Simulation summary

Q: What does DFT-r2SCAN give for an O atom (bonded to 2 In and 1 Zn; 3.84 Å from the defect) at interstitial H (charge +1; as a hydroxyl; nearest metals In at 2.6 Å, In at 2.7 Å, In at 3.0 Å, In at 3.1 Å and In at 3.1 Å) in non-crystalline In-Zn oxide of metal composition In:Zn = 2:1 (remark: such values missed their lab check; a learned potential made the glass; includes a lasting rearrangement of the glass)?
A: The quadrupole coupling C_Q of ¹⁷O is -2.52 MHz and the field-gradient asymmetry η is 0.58.

Q: What does DFT-r2SCAN give for an O atom (bonded to 2 In and 1 Ga; 2.90 Å from the defect) at interstitial H (charge -1; as a hydroxyl; nearest metals In at 2.1 Å, In at 2.4 Å, In at 2.4 Å, In at 2.7 Å and In at 2.8 Å) in non-crystalline In-Ga oxide of metal composition In:Ga = 2:1 (remark: such values missed their lab check; a learned potential made the glass; the structure isn't a minimum in HSE06; it may ionize in a larger cell; metals trap two of the electrons, and in HSE06 such forms are almost never as stable as charge +1)?
A: The quadrupole coupling C_Q of ¹⁷O is 3.98 MHz and the field-gradient asymmetry η is 0.38.